the reaction AlH3(N(CH3)3)* → AlH3* + N(CH3)3* on Mo(110) precovered with 5.3 I per nm² (1.12 nm² cell) was studied in harmonic transition-state theory on r²SCAN+rVV10//rev-vdW-DF2 (remark: the same calculation in rev-vdW-DF2 missed its lab check on clean surfaces' barriers; the layer rearranges into a higher form than its reference, and a lower one may exist; no saddle, and the path may rise further; may be too fast, as any rise to the separated fragments isn't counted), where its log10 of the reaction probability per collision from the gas (300 °C, if the layer doesn't block it) equals 0.0.

the reaction Ir(MeCp)(cod)* → Ir(cod)* + (MeCp)* on Ir(211) precovered with 5.5 H per nm² (1.82 nm² cell, cod: 1,5-cyclooctadiene) was studied in harmonic transition-state theory on rev-vdW-DF2 (remark: this method missed its lab check on clean surfaces' barriers; any barrier to entering the layer is left out; may be too fast, as any rise to the separated fragments isn't counted), where its log10 of the reaction probability per collision from the gas (300 °C, if the layer doesn't block it) equals 0.0.

the elementary step Si₃H₈* → SiH₃SiH₂SiH₂* + H* on tetragonal MoSi₂(112) (Si termination) with C₆H₆ pre-adsorbed at 1.8 per nm² (1.65 nm² surface supercell) was studied in harmonic transition-state theory on optB88-vdW//rev-vdW-DF2 (remark: the same calculation in rev-vdW-DF2 missed its lab check on clean surfaces' barriers; any barrier to entering the layer is left out), where its log10 of the reaction probability per collision from the gas (300 °C, if the layer doesn't block it) equals -4.4.

the reaction Ru(acac)2(CO)2* → Ru(acac)(CO)2* + acac* on Ru(10-15) precovered with 5.9 CO per nm² (1.69 nm² cell, acac: acetylacetonate) was studied in harmonic transition-state theory on RPBE//rev-vdW-DF2 (remark: any barrier to entering the layer is left out; DFT didn't follow the whole path; may be too fast, as any rise to the separated fragments isn't counted), where its log10 of the reaction probability per collision from the gas (300 °C, if the layer doesn't block it) equals -29.8.

Si₂H₆* → SiH₃SiH₂* + H* on Cl-precovered Co/Si-terminated CoSi(100) (8.5 Cl/nm²) (1.17 nm² surface supercell) was studied in harmonic transition-state theory on RPBE//rev-vdW-DF2 (remark: the layer rearranges into a higher form than its reference, and a lower one may exist), where its log10 of the reaction probability per collision from the gas (300 °C, if the layer doesn't block it) equals -25.5.

the loss of one H atom from adsorbed CH₃CH(CH₃)OH to the Rh(111) surface, leaving CH₃CH(CH₃)O* and H*, at a PF₃ precoverage of 3.0 per nm² (1.01 nm² surface supercell) was studied in harmonic transition-state theory on optB88-vdW//rev-vdW-DF2 (remark: the same calculation in rev-vdW-DF2 missed its lab check on clean surfaces' barriers; any barrier to entering the layer is left out; may be too fast, as any rise to the separated fragments isn't counted), where its log10 of the reaction probability per collision from the gas (300 °C, if the layer doesn't block it) equals -0.8.